First-principles data

1. α-cristobalite SiO2(101) with 4.9 single silanols per nm², band of the antisymmetric C-H stretch of CH3 bonded to C (6 modes per cell) at the reacting site after the step O-H* + Hf(OEt)4 → O-Hf(OEt)3* + EtOH, 1.6 nm² cell: DFT-PBEsol (remark: the product may have lower forms) average bond length for the stretching mode 1.103 Å